DFT results

SnSiO3 (R-3)
functional: MACE-MPA-0 (machine-learned potential)
shear modulus (VRH average): 30.11 GPa
isotropic Young's modulus in the Voigt–Reuss–Hill (VRH) scheme: 78.34 GPa
C11: 213.5 GPa
C12: 72.53 GPa
C13: 17.98 GPa
C33: 65.24 GPa

MgCuO₂ (P3m1)
functional: r2SCAN+rVV10
DOS near E_F (about ±0.2 eV): 0.428 states/eV per atom
DOS spin polarization near E_F: -73.47 %
maximum atom-resolved spin moment: 0.601 μB